First-principles data

1. additional tungsten atom in the amorphous Ir45Ta55 matrix, relaxed from the largest voids, mean over sites: r²SCAN (remark: a learned potential made the glass) Bader charge of W at the transition state of the easiest hop 0.03 e, volume assigned to tungsten by Bader partitioning at the transition state of the lowest-activation-energy hop 17.0 Å3, magnetic moment of W at the saddle point of the lowest-barrier hop 0.0 μ_B, nearest-neighbour distance of W at the saddle point of the lowest-barrier hop 2.48 Å
2. MoP (space group P-6m2), H trapped at a vacancy of P, H next to 3 Mo and 1 P: RPBE on rescaled r2SCAN geometries (remark: not checked against measurements) ZPE-uncorrected E_bind(H_i–vacancy) with attraction taken as positive 0.77 eV, H–vacancy binding energy (relative to interstitial H, positive for attraction, with r2SCAN ZPE correction) 0.85 eV
3. Cl⁻ production by DEA to gas-phase RuOCl4 with RuOCl3 as the neutral fragment: ωB97M-V//ωB97X-D3(BJ) (remark: not checked against measurements) Eth (thermochemical, 0 K) -2.20 eV
4. OH on the (111) face of fluorinated bixbyite In2O3 with 3.4 bridging F/nm², coverage 0.56 per nm², intact: HSE06-D3//r2SCAN+rVV10 (remark: not checked against measurements) electronic adsorption energy ΔE_ads, exothermic negative -0.95 eV
5. an isolated pair of neutral Cr and Ag atoms, lowest electronic state found, head-on collision, by centre-of-mass energy: scalar-relativistic MP2 (remark: not checked against measurements; less sure, as one determinant describes the pair poorly) r_min at 1 eV 1.953 Å, r_min at 3 eV 1.823 Å
6. electron-impact fragmentation of PbF3 gas into the cation PbF2⁺ and the atomic anion F⁻: CCSD(T)//ωB97X-D3(BJ) (remark: not checked against measurements) Eth (thermochemical, 0 K) 9.56 eV
7. bare (110) face of tungsten, reaction MoCl5 → MoCl4* + Cl* at a full inhibitor layer of benzotriazole (bound by benzotriazole → C6H5N3*; 2.0 per nm²), 1.48 nm² cell, gas at 10 Pa: transition-state theory on r2SCAN+rVV10 (remark: not checked against measurements; an unconfirmed saddle; the inhibitors move aside, over an unknown barrier; with estimated vibrations) common logarithm of the rate coefficient for the reverse process (per second) at 400 °C 9.3, log10 of the reactive uptake coefficient at 400 °C 0.0
8. Al3Ru2 (space group I4/mmm): TASK (remark: not checked against measurements) resistivity–mean free path product for transport along a, constant-λ approximation 13.7 ×10⁻¹⁶ Ω m², ρλ along the c axis at constant λ 34.8 ×10⁻¹⁶ Ω m², orientation-averaged ρ₀λ figure of merit in the constant-mean-free-path approximation 17.1 ×10⁻¹⁶ Ω m²
9. the reaction TiCpCl* → Ti(Cp)* + Cl* on Si-terminated C49-TiSi2(021) (axes a < c < b): r2SCAN+rVV10//rev-vdW-DF2 (remark: this method puts whole depositions too far uphill; the surface itself rearranges) ΔrE for separately adsorbed species -0.27 eV
10. third transition state in the aqueous cleavage of the Si-Ge bond of Si(GeH3)(OH)2-GeH3 (a cluster model of SiGe) by OH⁻ with N(CH3)4⁺, 3 further explicit waters, etchant at 1 mol/L, its parts already together, associative path; at this point: H transfer: ωB97M-V/SMD//B3LYP-D4 q_IAO(central Si) 1.58 e, intrinsic atomic orbital (IAO) charge of the departing germanium -0.11 e
11. dissociative attachment process e + CF2Br2 → F + CFBr2⁻ in the gas phase: CCSD(T)//ωB97X-D3(BJ) (remark: not checked against measurements) Eth (thermochemical, 0 K) 2.45 eV
12. adsorbate-free Co (0001) facet, surface Co atom (bonded to 9 Co, and to O of the adsorbate; 0.1 Å above the adsorbate-free surface's top heavy atom; one of 3 alike) beside reacted N2O (split into N2 (on Co) and O (on Co)), coverage 1.19 per nm²: r2SCAN+rVV10 (remark: other products may be lower) smallest bond length d(Co–Co) 2.41 Å, longest Co–Co bond length 2.57 Å, interatomic distance of the Co-O bond (substrate to adsorbate) 1.85 Å
13. gaseous As(O)H2, name: dihydridooxoarsenic: binary-encounter-Bethe (BEB) theory on Hartree-Fock orbitals with an ωB97M-V threshold (remark: not checked against measurements; its ionization threshold is unsure) total electron-impact ionization cross section Q_ion(100 eV) 5.28 Å², total electron-impact ionization cross section Q_ion(200 eV) 4.19 Å², total electron-impact ionization cross section Q_ion(500 eV) 2.46 Å², total electron-impact ionization cross section Q_ion(1000 eV) 1.49 Å²
14. clean RuAl(110), surface Al atom (bonded to 6 Ru and 4 Al, and to Cl and W of the adsorbate; level with the adsorbate-free surface's top heavy atom) beside reacted WOCl4 (split into Cl3OW (on Al and Ru) and Cl (on Al and Ru)), coverage 1.00 per nm²: RPBE ΔSCF on r2SCAN+rVV10 geometries (remark: its lab check passed, but had no case like this; its calibration, in a metal, may not carry over; other products may be lower) Al 2p3/2 binding energy (referenced to the Fermi level, calibrated to one measured line) 72.45 eV
15. gaseous BBr3(OMe2), name: tribromo(dimethyl ether)boron: B2GP-PLYP-D3(BJ)//ωB97X-D3(BJ) (remark: not checked against measurements) vertical IE 9.40 eV, adiabatic ionization potential 8.98 eV, adiabatic electron affinity (anion is a weakly bound complex of fragments) 2.03 eV, vertical electron detachment energy of the weakly bound anionic fragment complex 5.13 eV
16. Cu (space group Fm-3m), adsorbed atomic Cl on the (111) surface, unreconstructed, with the A step (close-packed, with a square microfacet), on the vicinal (557) surface with terraces 12.4 Å wide, one Cl per 7.6 Å of step, with Cl in the terrace's middle, in an hcp hollow, bonded to 3 Cu of the terrace: r2SCAN+rVV10 on rescaled PBEsol geometries (remark: not checked against measurements) ΔE vs. lowest-energy terrace site 0.04 eV
17. adsorbed CCC on Si-terminated CoSi2(111): optB88-vdW//rev-vdW-DF2 (remark: the same calculation in rev-vdW-DF2 missed its lab check; the surface itself rearranges) formation energy with CH4(g) and H2(g) as reference states 6.42 eV
18. Co-doped (11-21)[1-100] symmetric tilt grain boundary in hcp Ru, substituting for Ru, 4.77 solute atoms per nm²: r²SCAN (remark: the functionals differ on the solute's moment) magnetic moment of the Co solute 1.80 μ_B
19. the reaction H2O* → OH* + H* on N/Ti-terminated TiN(100): rev-vdW-DF2 (remark: this method missed its lab check) reaction barrier measured from the adsorbed reactant 0.41 eV, transition-state energy referenced to the vapour-phase reactant -0.20 eV
20. unimolecular gas-phase decomposition of Se(CF3)Cl to SeCl + CF3: r2SCAN-D4//ωB97X-D3(BJ) (remark: not checked against measurements) BDE(0 K) 2.37 eV
21. Al (space group Fm-3m), free-standing 1.51 nm diameter [100] nanowire, 45 atoms per repeat: PBEsol on rescaled r2SCAN geometries (remark: not checked against measurements) excess energy with respect to bulk at 0 K 0.319 eV per atom, excess energy per unit nominal surface area at 0 K 1.20 J m-2
22. an interstitial H2 molecule in amorphous In-Ga-Zn oxide (In:Ga:Zn = 2:1:1), mean over sites beside voids, Fermi level at the conduction band minimum, against H2 gas: DD-PBE0 (remark: a learned potential made the glass; not checked against measurements) formation energy E_f of the intact H2 molecule with charge 0 0.24 eV
23. reaction W(N(CH3)2)2* → W(N(CH3)2)* + N(CH3)2* on Si-terminated tetragonal WSi2(112): rev-vdW-DF2 (remark: this method puts whole depositions too far uphill) ΔrE for separately adsorbed species -0.02 eV
24. Al-N bond breaking by acid hydrolysis (H3O⁺, aqueous) in the Al(OH)2(H2O)-NHAl(OH)2(H2O) cluster model of AlN, 3 further explicit waters, etchant at 1 mol/L, hydrolysis: ωB97M-V/SMD//B3LYP-D4 (remark: this method missed its lab check; includes the metal's uptake of water; the metal may hold too few waters; forms with a further bridge, which can be much lower, were left out) ΔGRC relative to isolated reactants (T = 25 °C) -28.6 kJ/mol, ΔG(separated reactants → TS) at 25 °C for Al–N rupture 33.4 kJ/mol, G(product complex) − G(separated reactants) at 25 °C -60.5 kJ/mol
25. 4H-CSi (space group P6_3mc), As–O complex (As_Si–O_i), 4H polytype, charge +1, on the Si site with 4 C at 1.88 to 1.89 Å and the C site with 4 Si at 1.88 to 1.90 Å: r²SCAN q_Bader(C) for one atom 2.8 Å from the defect center -2.75 e, q_Bader(C) for one atom 2.9 Å from the defect center -2.26 e, q_Bader(C) for one atom 3.0 Å from the defect center -2.70 e, q_Bader(Si) for one atom 3.0 Å from the defect center 2.73 e, q_Bader(Si) for one atom 3.2 Å from the defect center 2.73 e, q_Bader(C) for one atom 3.5 Å from the defect center -2.71 e
26. reaction Mo((CH3)3CN)2Cl2(g) + 9 H2O2(g) → Mo(s) + 2 CH3CN(g) + 4 CO(g) + 2 HCl(g) + 14 H2O(g): CCSD(T) with measured sublimation enthalpies reaction enthalpy at 298 K -23.95 eV
27. GaN (space group F-43m), In on Ga's site at the intrinsic stacking fault on (111), charge 0: r²SCAN Bader charge on In at the site closest to the fault plane 1.58 e, distance between indium and its closest atom, for In on the site nearest the fault plane 2.108 Å, Bader charge on In in the bulk-like region far from the fault 1.56 e, dNN(In) far from the fault 2.106 Å, relaxation volume far from the fault 7.5 Å3
28. amorphous In-Ga oxide (In:Ga = 1:5), O atom (bonded to 2 Ga; to 3 Ga without the defect; 1.82 Å from the defect) at an O vacancy (charge 0; the missing O was bonded to 3 Ga; nearest metals Ga at 1.5 Å, Ga at 1.8 Å, Ga at 2.1 Å, Ga at 3.2 Å and Ga at 3.5 Å): r²SCAN (remark: such values missed their lab check; a learned potential made the glass) C_Q (e²qQ/h) of ¹⁷O -6.73 MHz, electric field gradient asymmetry parameter 0.51
29. amorphous In-Ga-Zn-O (In:Ga:Zn = 1:3:6), Zn atom (neighbours O at 1.89, 2.07 and 2.10 Å; nearest metal Ga at 2.79 Å; 1.72 Å from the defect) at an O vacancy (charge +1; the missing O was bonded to 1 Ga and 2 Zn; nearest metals Zn at 1.7 Å, Ga at 1.7 Å, Zn at 2.3 Å, Zn at 2.6 Å and Ga at 3.3 Å): LAK on r2SCAN geometries (remark: a learned potential made the glass; this form is never the stable one in HSE06) Ns↑ − Ns↓ in the atom's PAW sphere 0.045 electrons, p-orbital spin population in the atom's PAW sphere 0.045 electrons, d-orbital spin population in the atom's PAW sphere 0.010 electrons
30. gas-phase silylation reaction Pt(CH2CHCH2)2 + Si2H6 → Pt(CH2CHCH2)(SiH3) + SiH3CH2CHCH2: transition-state theory with Eckart tunneling on ωB97M-V//ωB97X-D3(BJ) (remark: not checked against measurements; the pair may be trapped as a complex) high-pressure-limit log₁₀(reaction efficiency per collision) at 100 °C -11.5, high-pressure-limit log₁₀(reaction efficiency per collision) at 200 °C -10.2, high-pressure-limit log₁₀(reaction efficiency per collision) at 300 °C -9.4, high-pressure-limit log₁₀(reaction efficiency per collision) at 400 °C -8.8
31. the intermediate in the aqueous cleavage of the Si-F bond of Si(OH)2F-F by water (helped by HF), 3 further explicit waters, etchant at 1 mol/L, associative path; at this point: adduct: ωB97M-V/SMD//B3LYP-D4 Si-F WBO (bond to leaving group) 0.53, q_IAO(central Si) 1.99 e, intrinsic atomic orbital (IAO) charge of the departing fluorine -0.64 e
32. a 5-layer stack of WSe2 in AbA BcB CbC BaB AcA stacking, sites lettered from the bottom, anions in capitals: r2SCAN+rVV10 (remark: not checked against measurements) electrostatic potential offset of layer 2 relative to layer 1 (averaged over each layer's atoms, layers labelled from the bottom) -39.4 mV, transferred electron density Δn from layer 1 (lower) to layer 2 (upper) 1.34 ×10¹² cm⁻², electrostatic potential offset of layer 3 relative to layer 2 (averaged over each layer's atoms, layers labelled from the bottom) -0.9 mV, transferred electron density Δn from layer 2 (lower) to layer 3 (upper) -0.03 ×10¹² cm⁻², electrostatic potential offset of layer 4 relative to layer 3 (averaged over each layer's atoms, layers labelled from the bottom) -48.3 mV, transferred electron density Δn from layer 3 (lower) to layer 4 (upper) 1.45 ×10¹² cm⁻²